ordered Rb0.5Li0.5Br (space group Immm, orthorhombic) | PBEsol | formation energy per atom -1.8 eV atom⁻¹
double perovskite Sr2CoTeO6, Co-site Ni, 1/4 substitution | HSE06 | theoretical maximum bandgap in the neighbourhood of the Fermi energy 3.018 eV | theoretical ε(lowest unoccupied) − ε(highest occupied) 3.018 eV | net spin magnetisation per cell 11 Bohr magnetons | largest single-site spin moment (m_max) 2.698 Bohr magnetons
NbV2Ga2 (space group C2/m, monoclinic), (0 0 1) surface, 4.8 Å thick film | r2SCAN | density of states within about 0.2 eV of the Fermi energy 0.574 states/eV per atom | spin polarization near the Fermi level 9.84 % | largest single-site spin moment (m_max) 2.287 Bohr magnetons
ZrTa3W8 (space group P3m1, trigonal) | PBEsol | volume 17 Å³ per atom
Y5Au4Al (space group P4/mmm, tetragonal), (1 1 0) surface, 5.0 Å thick film | PET-OMat-S (machine-learned potential) | surface formation energy 0.9 J/m^2
CaRh4P3 (space group P4/mmm), Fe substituting for Rh, 1 in 16 | PBEsol | substitution energy E_sub 0.4 eV
Mg5Ni3O8 (space group R-3m, rhombohedral), neutral Ni-on-Mg antisite (site 1 of 3), 32 atoms per supercell | DD-r²SCANH | theoretical maximum bandgap in the neighbourhood of the Fermi energy 5.928 eV | theoretical ε(lowest unoccupied) − ε(highest occupied) 5.928 eV | net spin magnetisation per cell 14 Bohr magnetons | largest single-site spin moment (m_max) 1.729 Bohr magnetons
TiRhCuSn (space group F-43m, cubic), Ti-site Hf, 1/8 substitution | HSE06 (remark: doubtful: it includes the strain energy of another functional's geometry) | substitution energy E_sub -0.2 eV
Ba2Pt6AlP (space group R-3m, rhombohedral), (11-20) surface, 6.5 Å thick film | r2SCAN | average nearest-neighbor distance 2.550 Å | film thickness measured between the outermost atomic centers 5.676 Å | closest atom–atom distance 2.319 Å
Ta2Mo5 (space group R-3m, rhombohedral) | v2-sregTM | density of states within about 0.2 eV of the Fermi energy 0.449 states/eV per atom
ordered WAl0.5In0.5O4 (space group P-3m1, trigonal) | HSE06 | theoretical band gap 4.3 eV
V5Cu (space group C2/m, monoclinic) | r²SCAN+SOC | density of states within about 0.4 eV of the Fermi energy 1.119 states/eV per atom
PtAuAl4 (space group P4/mmm), Pb substituting for Al, 1 in 16 | r2SCAN | density of states within about 0.4 eV of the Fermi energy 0.340 states/eV per atom
anorpiment (arsenic(III) sulfide), As-site Sb (site 1 of 4), 1/16 substitution | r²SCAN+D3(BJ)-ATM+SOC (remark: doubtful: the cell isn't fully relaxed) | theoretical maximum bandgap in the neighbourhood of the Fermi energy 2.078 eV | theoretical ε(lowest unoccupied) − ε(highest occupied) 2.078 eV; vs experiment: undoped As2S3 (amorphous): optical gap = 2.32 eV (298 K, Tauc gap)
ZnBi2F12 (space group P-1, triclinic), 2D form, 2-layer | BEEF-vdW | VBM depth below vacuum 10.9 eV
YHf5N6 (space group C2/m, monoclinic), (0 1 0) surface, 14.5 Å thick film | HSE06 (remark: doubtful: it includes the strain energy of another functional's geometry) | surface formation energy 3.2 J/m^2
IrCoZn6 (space group Pmm2, orthorhombic), Zn-site Mg (site 1 of 4), 1/24 substitution | HSE12s (remark: doubtful: the cells may be in different spin or electronic states, so their differences needn't come from the stated change) | density of states within about 0.4 eV of the Fermi energy 0.310 states/eV per atom
chromium gallium carbide MAX phase, C-site O, 1/8 substitution | PBEsol+DMFT | largest screened d-shell local moment in the paramagnetic phase 1.844 Bohr magnetons | largest instantaneous d-shell magnetic moment 2.630 Bohr magnetons
CuAuSn (space group I4/mmm), Li substituting for Cu, 1 in 10 | HSE06 | substitution energy E_sub -0.8 eV
aluminium chloride (space group R-3, rhombohedral), 2D form, 1 ML | r²SCAN+D3(BJ) | electron band mass 1.32 m_0
PtPd6Au2 (space group C2/m, monoclinic), (1 0 0) surface, 16.7 Å thick film | r²SCAN+SOC (remark: doubtful: it includes the strain energy of another functional's geometry) | surface formation energy 1.6 J/m^2
RuCu, thin (11-20)-oriented layer, ≈8 Å thick, Ru → Co substitution at the outermost Ru sites | LDA | total magnetic moment per atom 0.3 μB/atom
ordered PbSn2S1.5Se1.5 (space group P-3m1, trigonal), (10-10) surface, 3.6 Å thick film | PBEsol | VBM depth below vacuum 4.7 eV
MnCo2Ni2Pt3 (space group Cm, monoclinic) | MGGAC | total magnetic moment per atom 1.3 μB/atom
ordered PbSbO2I0.5Cl0.5 (space group Amm2, orthorhombic) | PBE0 | volume 21 Å³ per atom
TiW7 (space group P4/mmm), Hf substituting for Ti, 1 in 4 | optB88-vdW (remark: doubtful: it includes the strain energy of another functional's geometry) | substitution energy E_sub 0.4 eV
Cs4RuO4 (space group I4/m), (100) surface, 8.5 Å film | HSE06 (remark: not the ground state) | largest single-site spin moment (m_max) 1.133 Bohr magnetons
MoVPt2Se8 (space group P2, monoclinic) | r²SCAN+rVV10 (remark: doubtful) | mean Pt–neighbor distance (6 nearest neighbors) 2.522 Å
ThRh2B2C (space group I4/mmm, tetragonal), (1 0 0) surface, 5.8 Å thick film | MS-B86bl | density of states within about 0.2 eV of the Fermi energy 0.557 states/eV per atom
CuMnBr6 (space group C2/m, monoclinic), Cu-site Fe, 1/4 substitution | rVV10 (remark: doubtful: the cells may differ in a second way, such as a distortion that only some of them made, so their differences needn't come from the stated change) | density of states within about 0.4 eV of the Fermi energy 0.533 states/eV per atom | spin polarization near the Fermi level 20.47 %
ordered Mg0.25Cd0.75S0.25Se0.75 (space group Cm, monoclinic) | HSEsol | theoretical smallest direct gap 1.883 eV | mh* (harmonic average over directions) 0.379 m_0
Tl11HgNb4S16 (space group I-4m2, tetragonal) | rMS-RPBEl | largest single-site spin moment (m_max) 0.290 Bohr magnetons